| formula | case | method | shortest bond length from Pd to Cl [Å] | longest bond length from Pd to Cl [Å] | bond length from Pd to hydroxide [Å] | bond length from Pd to water [Å] |
|---|---|---|---|---|---|---|
| PdCl2(OH)(H2O)⁻ (aq) | square planar, singlet | B3LYP-D4/C-PCM with no outer waters | 2.345 | 2.359 | 1.974 | 2.122 |